Calculated properties

hybrid DFT (HSE06) predicts that a neutral vacancy on the sulfur sublattice ($\mathrm{V_{S}}$) (site 1 of 2) in Ge$_{4}$STe$_{3}$ [Cm, No. 8] (32 atoms/cell) has a calculated widest gap near the Fermi level of 0.653 eV and a calculated gap between filled and empty levels of 0.653 eV.

HSEsol predicts that a manganese atom occupying a titanium lattice site ($\mathrm{Mn_{Ti}}$) (6-fold site) in Ti$_{3}$Nb$_{3}$Si$_{4}$ [Amm2, No. 38] (1/9 substitution) has a density of states within about 0.4 eV of the Fermi level of 0.288 states/eV per atom, a spin polarisation near the Fermi level of 11.46 %, a net spin moment of the cell of 2.817 μB and a largest spin moment on one atom of 3.558 μB.

HSEsol gives a (10$\bar{1}$0)-oriented surface of Fe$_{2}$Mo [P6$_{3}$/mmc, No. 194] (slab thickness = 4.0 Å) a density of states within about 0.2 eV of the Fermi level of 0.516 states/eV per atom, a spin polarisation near the Fermi level of -29.34 % and a largest spin moment on one atom of 3.361 μB.

hybrid DFT (HSE06) predicts that Co substituting for Zn in ilmenite-type ZnGeO3 [R-3] (12.5% Co) has a calculated widest gap near the Fermi level of 3.639 eV, a calculated gap between filled and empty levels of 3.639 eV, a net spin moment of the cell of 3 μB and a largest spin moment on one atom of 2.678 μB.

DFT-PBEsol gives a (100)-oriented surface of La$_{2}$Ni$_{2}$Sn [P4/mbm, No. 127] (slab thickness = 3.7 Å) a work function of 2.44 eV.

RS-DDH gives a lead atom occupying a silver lattice site ($\mathrm{Pb_{Ag}}$) in Rb$_{2}$AgBr$_{3}$ [Pnma, No. 62] (1/8 substitution) a calculated gap between filled and empty levels of 2.814 eV, a net spin moment of the cell of 1 μB and a largest spin moment on one atom of 0.319 μB.

DFT-PBEsol gives Sc5Ru4Ga [P4/mmm] a density of states within about 0.4 eV of the Fermi level of 0.714 states/eV per atom.

TM gives Cu$_{2}$As$_{2}$ClF$_{9}$ [P1, No. 1] (distant pair) (remark: not the ground state; doubtful: the moment doesn't fit the electron count, so bands are partly filled on this k-mesh) a net spin moment of the cell of 2.95 μB and a largest spin moment on one atom of 0.745 μB.

hybrid DFT (HSE06) gives Ag2GaAl4 [R-3m] a density of states within about 0.4 eV of the Fermi level of 0.276 states/eV per atom.

DFT-PBEsol predicts that the (010) surface of Sr2IrGa2 [C2/m] (6.5 Å film) has a mean distance to the nearest neighbour of 2.679 Å, a distance between the film's outermost nuclei of 5.138 Å and a shortest distance between two atoms of 2.417 Å.

ωB97X predicts that the neutral hydrogen interstitial ($\mathrm{H_{i}}$) in Sr$_{2}$TeBr$_{2}$ [R$\bar{3}$m, No. 166] (35 atoms/cell) (remark: doubtful) has a calculated widest gap near the Fermi level of 6.240 eV.

hybrid DFT (HSE06) predicts that a 2D slab of Pt$_{2}$SSe$_{2}$Te [P2$_{1}$, No. 4] (N = 3 layers) (remark: doubtful) has an ionization energy of 6.17 eV.

DFT (r2SCAN) gives LiScAuAl [F$\bar{4}$3m, No. 216] a lattice constant a of 6.401 Å.

DFT (r2SCAN) predicts that the (100) surface of La3Co [Pnma] (3.5 Å film) has a mean distance to the nearest neighbour of 2.544 Å, a distance between the film's outermost nuclei of 3.626 Å and a shortest distance between two atoms of 2.131 Å.

SCAN+rVV10 predicts that Y3Ru3Ga8 [C2/m] has a density of states within about 0.4 eV of the Fermi level of 0.492 states/eV per atom.

hybrid DFT (HSE06) predicts that the (10-11) surface of hcp Ag [P63/mmc] (4.4 Å film) has a density of states within about 0.2 eV of the Fermi level of 0.279 states/eV per atom.

DFT (LDA) predicts that PtPS [P213] has a density of states within about 0.4 eV of the Fermi level of 0.488 states/eV per atom.

optB88-vdW gives Pd4Si [Fdd2] a density of states within about 0.4 eV of the Fermi level of 0.467 states/eV per atom.

rVV10 predicts that a sheet of SiBiTe3 [P-31m] (2 layers) has a cleavage energy of 0.36 J/m².

r2SCAN+SOC predicts that Bi substituting for In (next to 2 In and 10 Sr) in Sr7In3O2 [P2/m] (1 in 6) has a density of states within about 0.4 eV of the Fermi level of 0.385 states/eV per atom.

DFT (LDA) gives neutral calcium on the aluminum site ($\mathrm{Ca_{Al}}$) in Ca$_{5}$Mg$_{4}$Al [P4/mmm, No. 123] (40 atoms/cell) a density of states within about 0.4 eV of the Fermi level of 0.748 states/eV per atom.

DFT-PBEsol predicts that SrRhCoSi$_{2}$ [I$\bar{4}$m2, No. 119] has a density of states within about 0.4 eV of the Fermi level of 0.449 states/eV per atom.

HISS gives a (110)-oriented surface of Ca$_{3}$RhSn$_{3}$ [C2/m, No. 12] (slab thickness = 8.4 Å) a calculated band gap of 0.00 eV.

DFT (r2SCAN) gives As substituting for Si in Ir2Si [Fm-3m] (1 in 8) a lattice constant a of 5.625 Å, a mean distance from the doped site to its 8 nearest neighbours of 2.461 Å and a change in volume per atom of 0.806 %.

DFT-PBEsol predicts that Ti$_{2}$CrSi$_{2}$ [P4/mbm, No. 127] has a formation energy of -0.68 eV per atom.

MACE-MPA-0 (machine-learned potential) predicts that SrScPd2Al [I-4m2] has a shear modulus (Hill average) of 24.35 GPa, a Young's modulus (Hill average) of 64.04 GPa, an elastic constant C11 of 78.05 GPa, an elastic constant C12 of 48.32 GPa, an elastic constant C13 of 44.95 GPa and an elastic constant C33 of 86.96 GPa.

DFT (LDA) predicts that InSnVBr$_{6}$ [P312, No. 149] has a calculated widest gap near the Fermi level of 0.748 eV and a calculated gap between filled and empty levels of 0.000 eV.

DFT (r2SCAN) gives Ru substituting for Fe (site 3 of 3) in Fe3PdNi4 [Pmma] (1 in 12) a density of states within about 0.4 eV of the Fermi level of 0.668 states/eV per atom, a spin polarisation near the Fermi level of -55.08 %, a net spin moment of the cell of 47.09 μB and a largest spin moment on one atom of 3.191 μB.

vdW-DF2 gives Ti$_{7}$Rh [Immm, No. 71] a density of states within about 0.2 eV of the Fermi level of 1.431 states/eV per atom.

DFT-PBEsol predicts that the (100) surface of La8AuZn2 [C2/m] (9.0 Å film) has a surface energy of 0.99 J/m².

DFT (LDA) predicts that a neutral Hg-on-S antisite in HgAl2S4 [I-4] (35-atom cell) has a net spin moment of the cell of 0.000 μB and a largest spin moment on one atom of 0.000 μB.

hybrid DFT (HSE06) predicts that neutral platinum on the silicon site ($\mathrm{Pt_{Si}}$) (site 2 of 3) in La$_{2}$Pt$_{3}$InSi$_{4}$ [P$\bar{4}$m2, No. 115] (30 atoms/cell) has a density of states within about 0.4 eV of the Fermi level of 0.261 states/eV per atom.